{"formula": "Bi2Se(01-12)", "sg": "P-3m1", "case": "Bi termination above Bi and Se", "xc": "r2SCAN+rVV10", "perpendicular relaxation of the outermost bismuth atoms away from the slab's central plane [Å]": -0.35}
{"formula": "InGaVF6(11-20)", "sg": "P312", "case": "F termination above F, F and InGaV", "xc": "r2SCAN+U", "perpendicular relaxation of the outermost fluorine atoms away from the slab's central plane [Å]": -0.24}
{"formula": "NaCl-type NdP(111)", "case": "a half-occupied layer of P termination above Nd", "xc": "r²SCAN", "perpendicular relaxation of the outermost phosphorus atoms away from the slab's central plane [Å]": -0.27}
{"formula": "MgTi5O10(001)", "sg": "P21/m", "case": "2 O termination above O", "xc": "r²SCAN", "perpendicular relaxation of the outermost oxygen atoms away from the slab's central plane [Å]": -0.10}
{"formula": "MgCo2Si(100)", "sg": "P4/mmm", "case": "a half-occupied layer of Co termination above MgSi", "xc": "r²SCAN", "perpendicular relaxation of the outermost cobalt atoms away from the slab's central plane [Å]": -0.12}
{"formula": "Sr2Cr3As2O2(118)", "sg": "I4/mmm", "case": "a half-occupied layer of Cr termination above Sr", "xc": "r²SCAN", "perpendicular relaxation of the outermost chromium atoms away from the slab's central plane [Å]": -0.53}
{"formula": "Nb2CP MAX phase(0001)", "case": "a half-occupied layer of P termination above Nb", "xc": "r²SCAN", "perpendicular relaxation of the outermost phosphorus atoms away from the slab's central plane [Å]": -0.04}
{"formula": "La2Ni5B4(001)", "sg": "C2/m", "case": "a half-occupied layer of Ni termination above La", "xc": "r²SCAN", "perpendicular relaxation of the outermost nickel atoms away from the slab's central plane [Å]": -0.23}